formula  symmetry  system  functional  result  experimental value
Al2O3  R-3  -4.5% biaxial strain in the (0001) plane  GW (G0W0 from PBE)  computed Eg^dir 9.214 eV  unstrained Al2O3 (α, R-3c): band gap 8.8 eV (300 K)
hexagonal Zn2Li  P6/mmm  -  PET-OMat-S (machine-learned potential)  minimum optical phonon frequency ω_min at the Γ point (imaginary modes negative) 33.75 1/cm  -
romarchite (tin(II) oxide)  -  +1.6% (100) biaxial strain, out-of-plane dimension fixed  PBE+D3(BJ)  strain energy per atom 1.599 meV atom⁻¹; mean in-plane stress (negative in compression) 1.218 GPa  -
tetragonal bismuthyl chloride  -  [001] axis strained by +2%, remaining dimensions unchanged  LDA  strain energy per atom 1.244 meV atom⁻¹; tension-positive uniaxial stress 1.093 GPa  -
orthorhombic sodium ferrate(V)  Pmn2_1  -  PBE  max. atomic spin moment ms 2.102 μ_B  -
In3GaAs4  Pm  -  LDA  ΔHf -0.2 eV atom⁻¹  -
trigonal Ca3Zn6As3BiP2  P31m  +0.8% uniaxial deformation along [11-20]  HSEsol  computed Eg^dir 0.976 eV  -
orthorhombic CoTi2TaSi4  Pmmm  -  PBEsol  average volume per atom 14 A^3/atom  -